At the GGA-PBEsol level, orthorhombic Hf$_{3}$ZnN [Cmcm] shows a resistivity at 300 K of a square wire 8 nm wide of 32.9 μΩ cm.

At the GGA-PBEsol level, orthorhombic Rh$_{6}$Zn$_{5}$Ga [Cmmm] shows a resistivity at 300 K of a square wire 8 nm wide of 14.7 μΩ cm.

At the GGA-PBEsol level, Lu6Te2S [P21/c] shows a resistivity at 300 K of a square wire 8 nm wide of 230.3 μΩ cm.

According to GGA-PBEsol, rock-salt lanthanum monoselenide has a resistivity at 300 K of a square wire 8 nm wide of 29.4 μΩ cm.

At the GGA-PBEsol level, rhombohedral Zr$_{4}$CN$_{3}$ [R$\bar{3}$m] shows a resistivity at 300 K of a square wire 8 nm wide of 23.6 μΩ cm.

According to GGA-PBEsol, tetragonal LaNiBN [P4/nmm] has a resistivity at 300 K of a square wire 8 nm wide of 30.1 μΩ cm.

At the GGA-PBEsol level, monoclinic Sc$_{3}$SiSe$_{2}$ [C2/c] shows a resistivity at 300 K of a square wire 8 nm wide of 44.7 μΩ cm.

According to GGA-PBEsol, CaCu5 [P6/mmm] has a resistivity at 300 K of a square wire 8 nm wide of 10.3 μΩ cm.

At the GGA-PBEsol level, trigonal Ti$_{3}$O [P$\bar{3}$1c] shows a resistivity at 300 K of a square wire 8 nm wide of 72.3 μΩ cm.

At the GGA-PBEsol level, orthorhombic Sc$_{3}$CO$_{2}$ [Immm] shows a resistivity at 300 K of a square wire 8 nm wide of 23.0 μΩ cm.

At the GGA-PBEsol level, monoclinic Ba$_{2}$CaGe$_{2}$N$_{2}$ [P2$_{1}$/m] shows a resistivity at 300 K of a square wire 8 nm wide of 25.5 μΩ cm.

At the GGA-PBEsol level, tetragonal ScNi$_{2}$Si$_{3}$ [I4/mmm] shows a resistivity at 300 K of a square wire 8 nm wide of 29.6 μΩ cm.

At the GGA-PBEsol level, orthorhombic KAg$_{3}$In$_{2}$ [Cmcm] shows a resistivity at 300 K of a square wire 8 nm wide of 36.0 μΩ cm.

According to GGA-PBEsol, W2AlSi3 [P4mm] has a resistivity at 300 K of a square wire 8 nm wide of 35.5 μΩ cm.

At the GGA-PBEsol level, orthorhombic YCoSi$_{2}$ [Cmcm] shows a resistivity at 300 K of a square wire 8 nm wide of 22.5 μΩ cm.

At the GGA-PBEsol level, monoclinic Sc$_{5}$SeS$_{5}$ [C2/m] shows a resistivity at 300 K of a square wire 8 nm wide of 33.0 μΩ cm.